First-principles data

cubic Ra2YPO6 (Fm-3m) by PET-MAD-S 1.6 (machine-learned potential) => minimum optical phonon frequency ω_min at the Γ point (imaginary modes negative) 115.8 cm⁻¹
litharge (plumbous oxide), under uniaxial strain of +1.5% in the [001] direction by r²SCAN+rVV10 => minimum optical phonon frequency ω_min at the Γ point (imaginary modes negative) 85.46 cm⁻¹
Pd2AgAu (P2/m) by DFT-LDA => heat of formation -0.1 eV atom⁻¹
tetragonal Cd3Pt4Li (I4/mmm) by HSE06 hybrid DFT => minimum optical phonon frequency ω_min at the Γ point (imaginary modes negative) 68.74 cm⁻¹